Computed values

Within DFT (PBEsol), Ga3SbNAs3 [Amm2] (on the lattice of Ga3AlNAs3) is found to have a frequency of the lowest Γ-point optical mode (negative values denote imaginary frequencies) of 24.66 cm^-1.
CdO4Se [Pmn21] was studied in DFT (PBEsol), where its frequency of the lowest Γ-point optical mode (negative values denote imaginary frequencies) equals 63.75 cm^-1, its lattice thermal conductivity (κxx + κyy + κzz)/3 at 300 K equals 1.565 W m⁻¹ K⁻¹ and its Tr(κL)/3 at 300 K with zero isotopic mass variance equals 1.570 W m⁻¹ K⁻¹.
InAlPAs [Pmm2] (-1.5% uniaxial strain along [001]) was studied in DFT (PBEsol), where its frequency of the lowest Γ-point optical mode (negative values denote imaginary frequencies) equals 45.45 cm^-1.
Within PET-MAD-S 1.6 (machine-learned potential), CGe4Si [P3m1] (+2.25% uniaxial strain parallel to [1-100]) is found to have a frequency of the lowest Γ-point optical mode (negative values denote imaginary frequencies) of 67.04 cm^-1.
Pd4Sb4Zr3 [I-42m] was studied in HSE06 hybrid DFT, where its frequency of the lowest Γ-point optical mode (negative values denote imaginary frequencies) equals 94.24 cm^-1.
PbS2Zn [Pmn21] was studied in r2SCAN meta-GGA, where its frequency of the lowest Γ-point optical mode (negative values denote imaginary frequencies) equals 30.36 cm^-1.
Within GFN1-xTB (tight binding), Al2Ga2P3Sb [R3m] (shear strain of +4.5% between the [0001] and [1-100] directions) is found to have a frequency of the lowest Γ-point optical mode (negative values denote imaginary frequencies) of 26.41 cm^-1.
Co3NiRh2Ti2 [Fmmm] (+2.4% uniaxial strain parallel to [001]) was studied in r2SCAN meta-GGA, where its frequency of the lowest Γ-point optical mode (negative values denote imaginary frequencies) equals 101.2 cm^-1.
Within PET-MAD-S 1.6 (machine-learned potential), LaPtRhY [Amm2] is found to have a frequency of the lowest Γ-point optical mode (negative values denote imaginary frequencies) of 66.19 cm^-1.
KTe [Pbam] was studied in r2SCAN meta-GGA, where its frequency of the lowest Γ-point optical mode (negative values denote imaginary frequencies) equals 28.55 cm^-1.
Within HSE06 hybrid DFT, HfHgPd [P4/nmm] is found to have a frequency of the lowest Γ-point optical mode (negative values denote imaginary frequencies) of 54.64 cm^-1.
CaN4Sr [C2] was studied in DFT (PBEsol), where its frequency of the lowest Γ-point optical mode (negative values denote imaginary frequencies) equals 142.8 cm^-1.